Simulation summary

formula & space group & case & theory & remark & result \\
\hline
C at the Σ13 symmetric tilt grain boundary of fcc Cu with boundary plane (431) and tilt axis [1̄11] & - & 1 solute atom per 0.98 nm² & r2SCAN & only its sign was checked against measurements & Rice-Wang strengthening energy per solute atom (positive = strengthening, negative = embrittling), solute in its most stable site on either fracture surface 0.14 eV; change in work of separation per unit area (solute at its most stable site on either fracture surface) 0.02 J m⁻² \\
InMe3 adsorbed on bare rutile TiO2(110) & - & coverage 0.87 per nm², reacted: split into InC2H6 (on O) and CH3 (on O), 1 In-C bond opened & RPBE-D3//r2SCAN+rVV10 & not checked against measurements; electrons probably enter the slab's conduction band, so it's sensitive to the cell and method; depends on the slab's thickness; other products may be lower & reactive adsorption energy E_ads vs. gas-phase adsorbate (more negative = stronger binding) -1.34 eV \\
InGaZnO₄ & P2/m & Hf_In, Ga and Zn ordered in rows, charge +1, on the In site with 6 O at 2.17 to 2.23 Å, atom: O with 2 Ga at 1.86 to 2.06 Å and 2 Zn at 2.04 Å, 5.0 Å from the defect & r2SCAN ΔSCF & such values missed their lab check & ΔE_B(O 1s) relative to the same site in the perfect lattice 0.71 eV; O 1s binding energy minus its site-averaged value in the defect-free lattice 0.78 eV; O 1s BE shift due to initial-state effects, relative to the same lattice site in the pristine bulk 0.73 eV; final-state relaxation contribution to the O 1s BE shift from the perfect-lattice value at the same site -0.02 eV \\
monoclinic (P21/c) ZrO2 with Gd on 6.25% of the cation sites and compensating vacancies on 1.56% of the O sites & - & clamped to the polar phase's (001) plane at -2% biaxial strain, in its own lowest orientation, one quasi-random Zr30Gd2O63 cell & HSE06 on r2SCAN+rVV10 geometries & not checked against measurements; 4f levels left out & computed band-gap energy (counting any defect levels) 5.25 eV \\
CO adsorbed on hydroxylated α-Al2O3(0001), with 15.3 bridging OH per nm² & - & coverage 0.73 per nm², intact & rev-vdW-DF2//r2SCAN+rVV10 & not checked against measurements & E_ads (negative for stable adsorption) -0.20 eV \\
reaction MoCp(CO)2(NO)(g) + 4/3 O3(g) → Mo(s) + 7 CO(g) + 5/2 H2(g) + 1/2 N2(g) & - & - & CCSD(T) with measured sublimation enthalpies & - & ΔH_rxn(298 K) -8.03 eV \\
W & Im-3m & interstitial P & PBEsol + defect scattering theory & spin-orbit coupling would change it & dρ_0/dc (c → 0) 14.6 μΩ cm per at.% \\
surface reaction RuF₅(ads) + Si(CH₃)₃(ads) → RuF₄(ads) + SiF(CH₃)₃(ads) on Ru(0001) & - & - & harmonic transition-state theory on optB88-vdW//rev-vdW-DF2 & the same calculation in rev-vdW-DF2 missed its lab check on barriers; a lower minimum lies just before the saddle; further bonds break past the saddle & log₁₀(k_1/s⁻¹), forward step, per site with θ = 1 for each adsorbed reactant, T = 200 °C 8.5; log₁₀(k_1/s⁻¹), forward step, per site with θ = 1 for each adsorbed reactant, T = 300 °C 9.3; log₁₀(k_1/s⁻¹), forward step, per site with θ = 1 for each adsorbed reactant, T = 400 °C 9.8 \\
bare Mo(110) versus amorphous SiO2 with 4.1 OH per nm² & - & initial uptake of Mo(CO)6 after the inhibitor butanoic acid (100 Pa; a full layer wherever it stays), precursor at 10 Pa & transition-state theory on r2SCAN+rVV10 (no better than guessing on published processes) & this method missed its lab check on sticking probabilities; first steps on ideal surfaces, not a film's selectivity; one patch of a glass that a learned potential made; the slab has a lower form; this approach missed its lab check on selectivity; uptake on Mo(110) is rough; uptake on SiO2 is rough & log10 of the uptake rate ratio of Mo(110) to SiO₂ at 150 °C -10.7; log10 of the uptake rate ratio of Mo(110) to SiO₂ at 250 °C -9.4 \\
polar orthorhombic (Pca21) Hf0.5Zr0.5O2 with Be on 3.12% of the cation sites and compensating vacancies on 1.56% of the O sites & - & (001) film at 0% biaxial strain, one quasi-random Zr16Hf15BeO63 cell, single domain, axis 1 the long one and 3 along the polarization as counted from fluorite & r2SCAN+rVV10 & not checked against measurements & effective thin-film piezoelectric coefficient d33,f (substrate-clamped, along the surface normal) -3.67 pm/V \\
slab model of the tetragonal Hf₀.₅Zr₀.₅O₂ (110) surface (P42/nmc, free-standing, 6 cation layers) & - & Miller indices referred to a 3.6 × 3.6 × 5.2 Å cell, alternating Hf and Zr planes, 2 NH₃ adsorbed per 26 Å² cell on each surface & one-shot HSE06 on r2SCAN+rVV10 orbitals and geometries & not checked against measurements; it may have no barrier to the lower form; sensitive to the arrangement of H; only metastable; the k-mesh can miss a band edge & mean electron affinity χ of the two faces, referenced to the bulk conduction band minimum 0.25 eV \\
Mo₂C & Pbcn & Cu_C & RPBE on r2SCAN geometries & not checked against measurements & Cu impurity formation energy, referenced to bulk Cu and diamond 4.56 eV \\